crystal, case, method, remark, "200 °C forward rate constant, log10(k/s⁻¹)", "300 °C forward rate constant, log10(k/s⁻¹)", "400 °C forward rate constant, log10(k/s⁻¹)", "log10 of the reactive sticking probability at 300 °C, assuming no blocking by the layer"
the reaction Ru(C2H5)Cp(CO)2* → Ru(C2H4)Cp(CO)2* + H* on Ru(0001) precovered with 7.5 H per nm², 1.59 nm² cell, harmonic transition-state theory on rev-vdW-DF2, "this method missed its lab check on clean surfaces' barriers; may be too fast, as any rise to the separated fragments isn't counted", 7.0, 8.0, 8.8, 0.0
reaction Mo((CH3)3CN)2(N(CH3)2)2* → Mo((CH3)3CN)(N(CH3)2)2* + (CH3)3CN* on Mo(110) precovered with 2.3 (CH3)3CN per nm², surface cell area 1.75 nm², harmonic transition-state theory on optB88-vdW//rev-vdW-DF2, "the same calculation in rev-vdW-DF2 missed its lab check on clean surfaces' barriers; may be too fast, as any rise to the separated fragments isn't counted", 3.6, 5.1, 6.2, -4.0